DFT results

1. Li2EuBe2Ge2 [P63/mmc]: r2SCAN+rVV10 volumetric mass density 4.73 g/cm3, E_compound − E_competing phases 23 meV/atom, energy of cohesion 3.49 eV/atom, N(EF) 0.47 per eV per atom
2. double perovskite In2MnNiO6: r2SCAN+U volumetric mass density 7.00 g/cm3, E_compound − E_competing phases 43 meV/atom
3. monoclinic Cr2Rb9P4H5 [C2/m, No. 12]: r2SCAN+rVV10 volumetric mass density 2.94 g/cm3, energy of cohesion 2.39 eV/atom
4. cubic BiTe [Fm-3m, No. 225]: PBE volumetric mass density 8.13 g/cm3, E_compound − E_competing phases 132 meV/atom, energy of cohesion 2.55 eV/atom, N(EF) 0.77 per eV per atom [measured: BiTe (tsumoite, P-3m1): density = 8.16 g/cm³ (measured specific gravity)]
5. hexagonal Tl3Ho5 [P6_3/mcm, No. 193]: PBE volumetric mass density 10.32 g/cm3, E_compound − E_competing phases 9 meV/atom, N(EF) 1.24 per eV per atom
6. V2SiO4 [Fd-3m]: PBE volumetric mass density 4.43 g/cm3, energy of cohesion 5.96 eV/atom
7. tetragonal CdLaAsO [P4/nmm, No. 129]: PBE volumetric mass density 6.74 g/cm3, E_compound − E_competing phases -59 meV/atom, energy of cohesion 4.57 eV/atom
8. GdRe4Si2 [P42/mnm]: r²SCAN volumetric mass density 14.16 g/cm3, E_compound − E_competing phases -89 meV/atom, energy of cohesion 6.70 eV/atom, N(EF) 0.52 per eV per atom
9. rhombohedral Al2ZrLu [R3m, No. 160]: r²SCAN volumetric mass density 6.58 g/cm3, E_compound − E_competing phases 11 meV/atom, energy of cohesion 4.78 eV/atom, N(EF) 0.51 per eV per atom
10. monoclinic CdAgF5 [C2/c, No. 15]: r²SCAN volumetric mass density 4.87 g/cm3, energy of cohesion 2.87 eV/atom
11. cubic Rh2VLi [Fm-3m, No. 225]: r²SCAN volumetric mass density 8.69 g/cm3, E_compound − E_competing phases -93 meV/atom, energy of cohesion 4.74 eV/atom, N(EF) 0.13 per eV per atom
12. tetragonal Al4InSb5 [I-4, No. 82]: r²SCAN volumetric mass density 4.53 g/cm3, energy of cohesion 3.21 eV/atom
13. tetragonal CrNaCs2F5 [I4/mmm, No. 139]: r2SCAN+U+rVV10 volumetric mass density 4.47 g/cm3, E_compound − E_competing phases 69 meV/atom
14. LaPt2SnSi [P4/nmm]: r²SCAN volumetric mass density 11.05 g/cm3, energy of cohesion 5.74 eV/atom, N(EF) 0.538 per eV per atom
15. rhombohedral Ag3K3As2 [R-3m, No. 166]: r2SCAN+rVV10 volumetric mass density 4.56 g/cm3, E_compound − E_competing phases -31 meV/atom, energy of cohesion 2.72 eV/atom
16. orthorhombic CoBa4O5 [Immm, No. 71]: r²SCAN volumetric mass density 6.14 g/cm3, E_compound − E_competing phases 35 meV/atom, energy of cohesion 5.17 eV/atom, N(EF) 0.17 per eV per atom
17. tetragonal YLiTe2 [P-42_1m, No. 113]: r2SCAN+rVV10 volumetric mass density 4.88 g/cm3, energy of cohesion 4.23 eV/atom
18. monoclinic TiLiP2S6 [C2, No. 5]: r2SCAN+rVV10 volumetric mass density 2.55 g/cm3, E_compound − E_competing phases 12 meV/atom, energy of cohesion 4.06 eV/atom
19. hexagonal Pd2Ir4Tc3Li3 [P-6m2, No. 187]: r²SCAN volumetric mass density 12.90 g/cm3, N(EF) 0.61 per eV per atom
20. monoclinic Ti2PdCuSe4 [C2/m, No. 12]: r2SCAN+rVV10 volumetric mass density 6.77 g/cm3, E_compound − E_competing phases 139 meV/atom, energy of cohesion 4.52 eV/atom, N(EF) 0.44 per eV per atom
21. Hf6NiGe2 [I4/m]: r²SCAN volumetric mass density 12.49 g/cm3, E_compound − E_competing phases 35 meV/atom, energy of cohesion 6.18 eV/atom, N(EF) 0.77 per eV per atom
22. Fe7Rh2Ga [P4/mmm]: r²SCAN volumetric mass density 8.91 g/cm3, E_compound − E_competing phases -4 meV/atom, energy of cohesion 4.86 eV/atom, N(EF) 0.45 per eV per atom
23. rhombohedral Pb2PtK [R-3m, No. 166]: r2SCAN+rVV10 volumetric mass density 8.96 g/cm3, energy of cohesion 3.58 eV/atom, N(EF) 0.302 per eV per atom
24. rhombohedral CaZnC2O6 [R32, No. 155], no spin: r²SCAN volumetric mass density 3.43 g/cm3, energy of cohesion 5.55 eV/atom [measured: CaZnC2O6 (minrecordite, dolomite type, R-3): density = 3.45 g/cm³ (specific gravity)]
25. tetragonal AlMnLiAs2 [P-4m2, No. 115]: r²SCAN volumetric mass density 3.67 g/cm3, energy of cohesion 3.36 eV/atom
26. 6H-perovskite Ru2LaBa3O9: r²SCAN volumetric mass density 6.39 g/cm3, E_compound − E_competing phases -3 meV/atom, energy of cohesion 5.67 eV/atom
27. KBiHf2O6 [R3]: PBE volumetric mass density 8.05 g/cm3, E_compound − E_competing phases -3 meV/atom, energy of cohesion 6.12 eV/atom
28. monoclinic YNa3Br6 [C2/m, No. 12]: PBE volumetric mass density 3.23 g/cm3, E_compound − E_competing phases 14 meV/atom, energy of cohesion 3.28 eV/atom
29. monoclinic FeCl2 [C2/m, No. 12]: r2SCAN+U+rVV10 volumetric mass density 3.25 g/cm3 [measured: FeCl2 (hexagonal, R-3m): density = 3.16 g/cm³ (298 K)]
30. monoclinic IrHf [P2_1/m, No. 11]: r²SCAN volumetric mass density 17.45 g/cm3, E_compound − E_competing phases 50 meV/atom, energy of cohesion 7.75 eV/atom, N(EF) 0.42 per eV per atom
31. triclinic VCrLiO4F [P-1, No. 2]: r2SCAN+U volumetric mass density 3.45 g/cm3, E_compound − E_competing phases 27 meV/atom
32. tetragonal CuCsCl2 [I-42d, No. 122]: PBE volumetric mass density 3.77 g/cm3, energy of cohesion 2.99 eV/atom